Computed values

We ran PBEsol on HSE06 geometries on a pair made of a Mg-for-Al substitution and a Zn-for-Al substitution in 2H-aluminum nitride (charge -1, spin 1/2, about Cs symmetry, nucleus: N with 4 Al at 1.88 to 1.90 Å, 2.95 Å from the atom with the most spin, mean of 2 alike) and found that its isotropic hyperfine parameter A_iso of ¹⁴N is 1.00 MHz, its ¹⁴N anisotropic hyperfine constant b (A∥ = a + 2b) is 1.51 MHz and its integrated spin magnetization in the atom's Voronoi volume is 0.027 electrons. We ran HSE06 on Mg on B's site next to Mg on B's site in BN (space group F-43m) (charge -1, spin 1/2, about C2v symmetry, nucleus: N with 3 B at 1.51 to 1.53 Å and 1 Mg at 1.84 Å, 2.75 Å from the atom with the most spin, mean of 2 alike) and found that its isotropic hyperfine parameter A_iso of ¹⁴N is 5.32 MHz, its ¹⁴N anisotropic hyperfine constant b (A∥ = a + 2b) is 5.55 MHz, its quadrupolar coupling constant CQ for nitrogen-14 is -2.63 MHz, its asymmetry parameter η is 0.08, its integrated spin magnetization in the atom's Voronoi volume is 0.090 electrons and its local s-channel spin population (PAW-sphere projection) is 0.003 electrons. We ran PBEsol on HSE06 geometries on Ag in an interstitial position in wurtzite gallium(III) nitride (space group P6_3mc) (charge +2, spin 1/2, about Cs symmetry, nucleus: N with 3 Ga at 1.90 to 2.01 Å and 1 Ag at 2.07 Å, with the most spin) and found that its isotropic hyperfine parameter A_iso of ¹⁴N is 16.2 MHz, its ¹⁴N anisotropic hyperfine constant b (A∥ = a + 2b) is 20.0 MHz, its quadrupolar coupling constant CQ for nitrogen-14 is 2.65 MHz and its integrated spin magnetization in the atom's Voronoi volume is 0.418 electrons.